DFT results

When CmCr2B6 (Immm) is calculated with r2SCAN meta-GGA, the Bader basin volume averaged over Cm sites is 16.5 Å3, the average Bader volume of Cr is 8.5 Å3 and the average Bader volume of B is 8.2 Å3.
When Yb(IO3)3·2H2O (P-1) is calculated with r2SCAN+rVV10, the number of electrons in occupied 5p states per I atom is 2.2, the band center ε_5p − E_VBM of occupied I states is -5.01 eV, the number of electrons in occupied 2p states per O atom is 4.9 and the band center ε_2p − E_VBM of occupied O states is -2.48 eV.
When GaInAsP (R3m) is calculated with r2SCAN+rVV10, the first-order pressure coefficient of the electronic gap is 61.8 meV/GPa, the calculated ∂Eg/∂(ln V) is -4.35 eV, the calculated dE_g^dir/d ln V is -4.35 eV and the incompressibility K is 70.3 GPa.
We ran HSE06 hybrid DFT on TaCuLi2Se4 (P-42m) and found that its calculated direct gap Eg^dir is 3.17 eV, its calculated energy gap including spin-orbit interaction is 2.74 eV and its calculated direct gap Eg,dir with spin-orbit coupling included is 3.11 eV.
We ran r2SCAN+rVV10 on SnNp3Cs3Se8 (R-3m) and found that its magnetization M is 0.72 μ_B/atom.
We ran r2SCAN+U on NbNiSr2O6 (C2/m) and found that its distance between the nearest nickel and oxygen atoms is 1.96 angstrom, its distance between the nearest niobium and oxygen atoms is 1.97 angstrom and its distance between the nearest strontium and oxygen atoms is 2.61 angstrom.
When Pt2PdBa2 (C2/c) is calculated with r2SCAN meta-GGA, the volume is 25.3 Å^3/atom.
When Sr2In3PaSe6 (C2/m) is calculated with r2SCAN+rVV10, the Vzz at the Sr nucleus is 1.88 ×10²¹ V/m², the (Vxx − Vyy)/Vzz at the Sr site is 0.67, the Sr quadrupolar coupling constant CQ (absolute value) is 13.9 MHz, the highest pure quadrupole resonance frequency of strontium is 2.23 MHz, the Vzz at the Pa nucleus is 8.45 ×10²¹ V/m² and the (Vxx − Vyy)/Vzz at the Pa site is 0.67.
When TiAuIn (P63/mmc) is calculated with r2SCAN meta-GGA, the density is 10.6 g/cm^3.
When CoTl3Na3Br8 (R-3m) is calculated with r2SCAN+U+rVV10, the magnetization M is 0.00 μ_B/atom.
We ran r2SCAN+rVV10 shifted to the HSE06 gap on ThPbLi2Te4 (P2/m) and found that its long-wavelength refractive index is 3.06, its high-frequency relative permittivity is 9.38, its refractive index at a wavelength of 589 nm is 3.66, its optical anisotropy Δn in the long-wavelength limit is 0.166, its refractive-index anisotropy at 589 nm is 0.350 and its direct absorption onset at α = 1 μm⁻¹ is 2.16 eV.
We ran r2SCAN meta-GGA on Sn2MgY2 (Immm) and found that its free-carrier plasma energy without interband screening is 3.73 eV, its lowest bare plasma energy over all polarisations is 2.44 eV, its energy of the lowest-lying plasmon is 13.17 eV, its solar-weighted absorptance of an optically thick sample is 51 %, its T_vis of a 10 nm film is 28 % and its hyperbolic bandwidth is 0.00 eV.
We ran r2SCAN meta-GGA on InAu3Sr2Ge4 (P-4m2) and found that its bulk elastic modulus is 75 GPa.
We ran r2SCAN meta-GGA on SrHfPt (P4/nmm) and found that its Sr 4d projected DOS at the Fermi level (states/eV per Sr atom) is 0.65, its Hf 5d projected DOS at the Fermi level (states/eV per Hf atom) is 0.98 and its Pt 5d projected DOS at the Fermi level (states/eV per Pt atom) is 0.13.
We ran r2SCAN+rVV10 on UBi3Tl3Se8 (R-3m) and found that its magnetization M is 0.00 μ_B/atom.
We ran r2SCAN meta-GGA on NbCuO3Cl (P-1) and found that its effective mass of holes at 2° to the a-axis is 1.8 m0, its mh* (10° from b) is 15 m0 and its hole eff. mass (10° from ab-plane normal) is 41 m0.